First-principles data

The (010) surface of LuMoO4 [C2/c] (ending in 2 O over Lu) was studied in r2SCAN+U, where its surface energy σ equals 0.9 J/m2. A chlorine-on-oxygen substitution (Cl_O) in lead sesquioxide (Pb₂O₃) [P2₁/c, monoclinic] (4e site (0.37, 0.13, 0.76), in equilibrium with the decomposition products of the host) was studied in r2SCAN with HSE06 band edges, where its formation energy at the VBM for charge state +1 equals 0.49 eV and its formation energy at the VBM for charge state -1 equals 3.94 eV. Within DFT (r2SCAN), an isolated Cu solute atom in ditungsten nitride (W₂N) [P6₃/mmc, hexagonal] (remark: it replaces W; with a chemical potential of 0.0 eV for the replaced atom) is found to have a dissolution energy from the elemental solute of 0.87 eV. The boron vacancy (V_B) in Ba₈Al₁₀O₅(BO₃)₁₂ [P1̄, triclinic] (site multiplicity 2, Wyckoff letter i, coordinates 0.07, 0.43, 0.33) was studied in r2SCAN with HSE06 band edges (remark: further charges may be stable), where its ZPL (h⁺ capture at q = -2) equals 3.20 eV and its structural relaxation energy after a defect of charge -2 captures a hole equals 2.40 eV. Within r2SCAN with HSE06 band edges, an oxygen interstitial (Oᵢ) in Bi₄Ta₂O₁₁ [P1̄, triclinic] (remark: further charges may be stable) is found to have a ZPL of the conduction-band-to-defect transition (initial charge state -1) of 2.97 eV, a structural relaxation energy after a defect of charge -1 captures an electron of 1.45 eV, an average phonon energy ⟨ħω⟩ for electron trapping at a defect of charge -1 of 51 meV, a classical barrier height E_b for radiationless electron capture at defect charge -1 of 0.39 eV, an E_em (radiative e⁻ capture, initial charge -1) of 1.51 eV and a PL FWHM (300 K, electron capture, initial charge -1) of 0.74 eV. Within r2SCAN+rVV10, the (10-1) surface of Sr2SnSbAs [P21/m] (ending in As over Sr, from the bulk band edges) is found to have an ionization potential of 3.6 eV. Within r2SCAN+rVV10 with HSE06 band edges, an indium-on-cadmium substitution (In_Cd) in ordered Cd₀.₇₅Zn₀.₂₅Te [I4̄2m, tetragonal] (Wyckoff 4d, x = 0, y = 0.5, z = 0.25, most favourable chemical potentials for this defect) is found to have a formation energy ΔE_f with the Fermi level at the center of the bandgap of 0.09 eV. Se vacancy in Cu2CdSiSe4 [Pmn21] (site 4b at 0.23 0.16 0.64) was studied in DD-RSH-CAM (remark: further charges may be stable), where its (2+/0) thermodynamic transition level above the valence band edge equals 0.56 eV, its (2+/0) thermodynamic transition level below the conduction band edge equals 1.57 eV, its (0/2−) thermodynamic transition level above the valence band edge equals 2.00 eV and its (0/2−) thermodynamic transition level below the conduction band edge equals 0.13 eV.